Calculated properties

Calculations on the (010) surface of Y2ScRh3 (Cmmm) (14.1 Å film) with vdW-DF3-opt1 yield a work function of 3.6 eV. Calculations on the (010) surface of TiIr (Cmcm) (4.1 Å film) with r²SCAN+SOC yield a work function of 4.4 eV. With GGA-PBEsol, we obtain for a thin film exposing the (11-20) face of Ni2Ga2Al (roughly 8 angstroms thick, using the ordered phase's crystallographic axes) a work function of 4.8 eV. Calculations on the (001) face of Ti5Ir6Zn (Immm) (6.2 Å slab) with HSE06 yield a work function of 4.8 eV. With r²SCAN, we obtain for the (100) face of BaAg2InSe4 (I-42m) (7.2 Å slab) a work function of 5.9 eV. With SCAN+rVV10, we obtain for a thin film exposing the (100) face of V5GaAl2 (~9 Å thick ({110} of the parent tetragonal lattice)) a work function of 4.6 eV. Calculations on a thin film exposing the (100) face of LaSnO (~10 Å thick, indexed on the ordered crystal's axes, outermost La replaced by Gd) with GGA-PBEsol yield a work function of 3.2 eV. With HSE06, we obtain for the (11-20) face of Rh3Zn2Sb (P-3m1) (6.5 Å slab) a work function of 4.6 eV. With r²SCAN+SOC, we obtain for the (100) face of LaAg2Sn2 (I4/mmm) (6.8 Å slab) a work function of 3.8 eV. With HSE03, we obtain for the (001) face of Sc8Ta (I4/mmm) (4.5 Å slab) a work function of 3.0 eV. Calculations on a thin film exposing the (101) face of RuIrCu (thickness ≈ 10 Å, Ag substituted for the outermost Cu) with HISS yield a work function of 4.5 eV. With r²SCAN, we obtain for the (110) face of pyrite-type GeN2 (6.6 Å slab) a work function of 5.0 eV. With GGA-PBEsol, we obtain for a thin film exposing the (101) face of Nb2Pt (thickness ≈ 12 Å, Ta substituted for the outermost Nb) a work function of 4.6 eV. With HSE06, we obtain for a thin film exposing the (10-10) face of La6AlSb2 (~7 Å thick, indexed on the ordered crystal's axes, outermost La replaced by Y) a work function of 3.1 eV. Calculations on the (11-20) face of LuAuSi (P-6m2) (6.4 Å slab) with BEEF-vdW (remark: doubtful) yield a work function of 4.4 eV. With HSE06, we obtain for a thin film exposing the (010) face of Zr2PtGe (~8 Å thick, indexed on the ordered crystal's axes, outermost Pt replaced by Ag) a work function of 3.6 eV.